Calculated properties

1. monoclinic CaPtAs2O8 in C2/m: r²SCAN low-frequency dielectric constant 15.7
2. rhombohedral silver fulminate (AgNCO), pressure: 4 GPa: PBEsol low-frequency dielectric constant 7.2
3. InSnIBr2 in C2/m: PBEsol (remark: doubtful) low-frequency dielectric constant 25.9
4. Bi2GeO5 in Cmc21: r²SCAN low-frequency dielectric constant 32.6
5. zinc-blende GaN, +1.2% biaxial strain parallel to (110): PBEsol low-frequency dielectric constant 10.8 [measured: unstrained GaN (zincblende, F-43m): static permittivity = 9.4 (300 K)]
6. monoclinic ordered Si0.5Ge0.5O2 in Cc, biaxially strained by +1.6% in the (001) plane, cell otherwise fixed: r²SCAN low-frequency dielectric constant 4.3
7. monoclinic ordered K0.5Na0.5GeH3 in Pm: r²SCAN+D3(BJ)-ATM low-frequency dielectric constant 10.0
8. K2NaInI4 in P2/m, +0.75% uniaxial strain along [010]: PBEsol low-frequency dielectric constant 8.9
9. titanite-type CaGe2O5 in C2/c: r²SCAN low-frequency dielectric constant 11.3 [measured: CaGe2O5 (phase not stated): static permittivity = 10.9 (ceramic, at 10 GHz)]
10. monoclinic K2AcYSe4 in P2/m: r²SCAN low-frequency dielectric constant 11.9
11. K2NiF4-type Ba2ZrO4, pressure: 9 GPa: r²SCAN+D3(BJ) low-frequency dielectric constant 25.4
12. monoclinic Li2SiSe3 in Cc: PBEsol low-frequency dielectric constant 7.8
13. monoclinic TiO2 in C2/m: r²SCAN low-frequency dielectric constant 53.2 [measured: TiO2 (rutile, P42/mnm): static permittivity = 100 (ceramic)]
14. rhombohedral BeZn3STe3 in R3m: r²SCAN low-frequency dielectric constant 10.0
15. tetragonal Li2BaSnO4 in I-42m: r²SCAN+D3(BJ) low-frequency dielectric constant 10.2
16. triclinic ordered AgIn0.5Al0.5Se0.5S1.5 in P1: r²SCAN low-frequency dielectric constant 8.9
17. orthorhombic YAlO3 in Imma, -2% [100] uniaxial strain: r²SCAN low-frequency dielectric constant 19.5 [measured: unstrained YAlO3 (phase not stated): static permittivity = 16 (77 K, at 10 GHz)]
18. tetragonal MgInAlSe4 in I-4, biaxially strained by +1.5% in the (110) plane, cell otherwise fixed: PBEsol low-frequency dielectric constant 9.2
19. FrInSe2 in R-3m: r²SCAN low-frequency dielectric constant 15.1
20. rhombohedral CsB2NbO6 in R-3m: N12 low-frequency dielectric constant 11.7
21. Ca4PSbBr2 in P2/m, on the lattice of Ca4PAsBr2: r²SCAN (remark: doubtful) low-frequency dielectric constant 12.4
22. tetragonal RbMgH2F in P4/mmm, +0.75% [110] uniaxial strain: SOGGA11 low-frequency dielectric constant 16.6
23. Ga3GeCN3 in Pm, at 4.5 GPa: r²SCAN low-frequency dielectric constant 10.0
24. alpha-AlAsO4: r²SCAN low-frequency dielectric constant 4.9